Simulation summary

formula  system  functional  remark  mole fraction (at the temperature where the vapor pressure is 1 Torr)
gaseous Ga2(C6H12NO)2(Me)4 in the saturated vapor over solid Ga2(C6H12NO)2(Me)4 (C6H12NO has SMILES CC([O-])=NC(C)(C)C)  molecular crystal, space group P-1, hypothetical packing copied from the Al analogue  r2SCAN+rVV10//rev-vdW-DF2  the same calculation in rev-vdW-DF2 missed its lab check on differences between like compounds; melting and decomposition are ignored; a free molecule has an imaginary mode  0.00027